We ran r2SCAN+rVV10 on NaNbN₂ (space group #8) and found that its net moment is 0.00 μB per atom.

We ran r2SCAN on Li₂MgSn (space group #225) and found that its net moment is 0.00 μB per atom.

We ran PBEsol on ScIr₂In (space group #123) and found that its net moment is 0.00 μB per atom.

We ran r2SCAN+rVV10 on PtWO4 (space group Cmm2) and found that its net moment is 0.00 μB per atom.

We ran r2SCAN+rVV10 on BaAuInBi (space group #63) and found that its net moment is 0.00 μB per atom.

When Na₃Sn₂Cl₇ (space group #1) is calculated with r2SCAN+rVV10, the net moment is 0.00 μB per atom.

We ran r2SCAN on NaLuGeS₄ (space group #4) and found that its net moment is 0.00 μB per atom.

We ran HSE06 on KBeSb (space group #129) and found that its net moment is 0.00 μB per atom.

When Ag2PtBr6 (space group P-31m) is calculated with r2SCAN+rVV10, the net moment is 0.00 μB per atom.

We ran r2SCAN+rVV10 on BaIn2Te4 (space group C222) and found that its net moment is 0.00 μB per atom.

We ran r2SCAN on TlSn₄SbO₁₂ (space group #18) and found that its net moment is 0.00 μB per atom.

We ran r2SCAN on LiBa₄B₃N₆ (space group #229) and found that its net moment is 0.00 μB per atom.

We ran r2SCAN on FeB (space group #187) (remark: the magnetic order is undecided) and found that its net moment is 0.00 μB per atom. As measured, FeB (FeB type, Pnma) has a saturation moment per atom of 0.56 μB (bulk magnetic measurements).

When Zr5AlSb2 (space group I4/mcm) is calculated with r2SCAN+rVV10, the net moment is 0.00 μB per atom.

We ran r2SCAN+rVV10 on Cs₂AgGaF₆ (space group #12) and found that its net moment is 0.00 μB per atom.

We ran r2SCAN on NiGeS (space group #31) and found that its net moment is 0.00 μB per atom.